| Crystal | Symmetry | Case | Functional | Remark | Work function [eV] |
|---|---|---|---|---|---|
| hexagonal WMo$_2$CrN$_4$ | No. 187 | (11-20)-oriented surface, 4.2 Å slab | r²SCAN | - | 4.15 |
| LuZnSn$_2$ | - | slab cut parallel to the (100) plane, ~8 Å thick, outermost Lu replaced by Y | r²SCAN | - | 3.83 |
| Ru5Ir4 | I4/mmm | (100) surface, 16.1 Å film | LDA | - | 4.52 |
| hexagonal MnIr$_3$ | No. 187 | (11-20)-oriented surface, 6.7 Å slab | LDA | doubtful | 4.64 |
| AgAl | - | (100) film, about 9 Å thick ({110} on the underlying cubic axes), with Ga for the outermost Al | LDA | - | 4.33 |
| MgGeO$_3$ | - | slab cut parallel to the (110) plane, ~8 Å thick, outermost O replaced by Se | LDA | doubtful | 5.05 |
| hexagonal Sc$_4$GaGeC$_2$ | No. 187 | (11-20)-oriented surface, 6.5 Å slab | GGA-PBEsol | - | 2.50 |
| tetragonal ZrAg$_4$ | No. 87 | (110)-oriented surface, 13.9 Å slab | LDA | - | 4.51 |
| tetragonal Y$_2$PdGe$_2$ | No. 127 | (100)-oriented surface, 13.5 Å slab | GGA-PBEsol | - | 3.32 |
| rhombohedral ScZrP$_2$ | No. 166 | (11-20)-oriented surface, 5.5 Å slab | r2SCAN+SOC | - | 4.01 |
| monoclinic Rh$_2$AsBi | No. 14 | (100)-oriented surface, 7.6 Å slab | r2SCAN+SOC | - | 4.35 |
| monoclinic AuAgCuIn$_3$ | No. 12 | (110)-oriented surface, 14.1 Å slab | HSE | - | 4.17 |
| BiIn$_3$Te$_6$ | - | freestanding sheet | GGA-PBEsol | - | 4.36 |
| Se | - | slab cut parallel to the (001) plane, ~11 Å thick, outermost Se replaced by S | rev-vdW-DF2 | - | 4.96 |
| Ru2Co2NiAl5 | R-3m | (11-20) surface, 8.2 Å film | GGA-PBEsol | - | 4.88 |
| cubic MgZrPtPd | No. 216 | (110)-oriented surface, 13.7 Å slab | LDA | - | 4.17 |